## caesium hexafluoroplatinate(IV) (Fm-3m, #225), O_F, x_O = 4.17%
PBE results
total spin moment per cell: 1 μ_B
largest atomic spin magnetic moment: 0.655 μ_B

## ordered Sn0.25Si0.75C (P-43m, #215), V_Sn^{×}, supercell of 64 atoms
r2SCAN results
total spin moment per cell: 2 μ_B
largest atomic spin magnetic moment: 0.289 μ_B

## K2NaAlF6 (Fm-3m), neutral K vacancy, 40-atom cell
LAK results
total spin moment per cell: 0.992 μ_B
largest atomic spin magnetic moment: 0.041 μ_B

## HfTiO4 (P-421m), neutral F interstitial, 24-atom cell
r2SCANh results
remark: doubtful
total spin moment per cell: 0.000 μ_B
largest atomic spin magnetic moment: 0.000 μ_B